Simulation summary

PBEsol predicts that Cs2AgCoI5Cl in Cm, No. 8 has a formation energy of -0.92 eV per atom.

r²SCAN+D3(BJ)-ATM gives MoPt5Cu4 in P4/mmm, No. 123 a formation energy of -0.20 eV per atom.

vdW-DF2 predicts that W2Mo2RuRhCo10 in Imm2 (remark: doubtful: it includes the strain energy of another functional's geometry) has a formation energy of 0.04 eV per atom.

AM05 gives stannite copper zinc germanium selenide (remark: doubtful: it includes the strain energy of another functional's geometry) a formation energy of -0.25 eV per atom.

PET-OMat-S (machine-learned potential) gives CaHf2Ir2 in I4/mmm, No. 139 a formation energy of -0.78 eV per atom.

SevenNet-0 (machine-learned potential) predicts that GaNbO4 (gallium niobate) in Pnc2, No. 30 has a formation energy of -2.25 eV per atom.

PBEsol predicts that GaAl2P3 in P31m, No. 157 has a formation energy of -0.52 eV per atom.

r²SCAN+rVV10 gives In4GaAl3Sb8 in Cm (remark: doubtful: it includes the strain energy of another functional's geometry) a formation energy of -0.20 eV per atom.

PBEsol gives CdS (cadmium sulfide) in R3m, No. 160 a formation energy of -0.64 eV per atom. In the lab, CdS (ZnS type) shows a formation enthalpy of -162 kJ/mol, or -0.84 eV/atom.

MACE-MPA-0 (machine-learned potential) predicts that MgNi2Cu3 in R-3m has a formation energy of -0.02 eV per atom.

r2SCAN predicts that ZnP2 (zinc diphosphide) in Pna21, No. 33 has a formation energy of -0.33 eV per atom. As measured, ZnP2 (tetragonal, P41212) has a formation enthalpy of -101.7 kJ/mol (298 K).

PET-OMat-S (machine-learned potential) gives InAlPSb in R3m, No. 160 a formation energy of -0.17 eV per atom.

r2SCAN predicts that RuCoNi2 in R-3m, No. 166 (remark: doubtful: it includes the strain energy of another functional's geometry) has a formation energy of 0.15 eV per atom.

PBEsol gives ordered SnSe0.5Te0.5 in Pmc21, No. 26 a formation energy of -0.33 eV per atom.

vdW-DF-C09 predicts that K2RuCl4Br2 in I4/mmm, No. 139 (remark: doubtful: it includes the strain energy of another functional's geometry) has a formation energy of -1.50 eV per atom.

OFR2 predicts that VSiGe in P3212, No. 153 (remark: doubtful: it includes the strain energy of another functional's geometry) has a formation energy of -0.26 eV per atom.

r2SCAN gives SnPb2P2Se6 in P3, No. 143 a formation energy of -0.32 eV per atom.

r2SCAN gives Ag2Si4BiAs5 in P1 a formation energy of 0.06 eV per atom.

HSE06 predicts that Y4CoNi2Ga in Pmm2, No. 25 (remark: doubtful: it includes the strain energy of another functional's geometry) has a formation energy of -0.31 eV per atom.

WC gives TiNbAl6 in C2/m, No. 12 (remark: doubtful: it includes the strain energy of another functional's geometry) a formation energy of -0.42 eV per atom.

SG4 predicts that Y2SSeH2 in P-3m1, No. 164 (remark: doubtful: it includes the strain energy of another functional's geometry) has a formation energy of -1.52 eV per atom.

PBEsol gives Ti4Cu3 in P6/mmm a formation energy of -0.09 eV per atom.

MACE-MPA-0 (machine-learned potential) predicts that Y3Sc2SiTe5 in C2/m, No. 12 has a formation energy of -1.26 eV per atom.

r2SCAN predicts that Y6Sb5Se in C2/m, No. 12 has a formation energy of -1.54 eV per atom.